{"compound": "nordenskiöldine (CaSn(BO3)2)", "measured": "density 4.2 g/cm³ (nordenskioldine, dolomite type, measured specific gravity)", "method": "DFT-r2SCAN", "density ρ [g/cm3]": 4.17, "ΔE vs. competing phases [meV per atom]": -20, "cohesive energy (E_coh) [eV atom⁻¹]": 6.08}
{"compound": "(101) HfV2O6 surface", "space_group": "P4_2/mnm", "system": "on: cation", "method": "r²SCAN+U", "H2O adsorption energy at a metal or metalloid cation site [eV]": -1.04, "NH3 adsorption energy at a metal or metalloid cation site [eV]": -1.25, "adsorption energy difference (H2O minus NH3) at a metal or metalloid cation site [eV]": 0.20}